DFT results

At the PBEsol level, monoclinic (P21/c) ZrO2 with Sc on 6.25% of the cation sites and compensating vacancies on 1.56% of the O sites (clamped to the polar phase's (001) plane at -1% biaxial strain, in its own lowest orientation, one quasi-random Zr30Sc2O63 cell) (remark: not checked against measurements) shows an energy referenced to the polar Pca21 film of -41.9 meV per formula unit.